Computed values

BeMg₂Si₃N₆ [Cc, no. 9] by AFQMC on the volume (with the RPA's size correction) -> bulk modulus by AFQMC 203 GPa, volume by AFQMC 9.82 Å³ per atom, correction by AFQMC to the volume 0.5 %
Si₃As₄ [P-43m, no. 215] by AFQMC on the volume (with the RPA's size correction) -> bulk modulus by AFQMC 72 GPa, volume by AFQMC 21.31 Å³ per atom, correction by AFQMC to the volume -1.3 %
WBeN₂ [P6₃mc, no. 186] by AFQMC on the volume (with the RPA's size correction and r²SCAN's curve) -> bulk modulus by AFQMC 292 GPa, volume by AFQMC 8.80 Å³ per atom
K₂BC₃N₃ [Fdd2, no. 43] by AFQMC on the volume (with the RPA's size correction) -> bulk modulus by AFQMC 28 GPa, volume by AFQMC 17.41 Å³ per atom, correction by AFQMC to the volume -1.9 %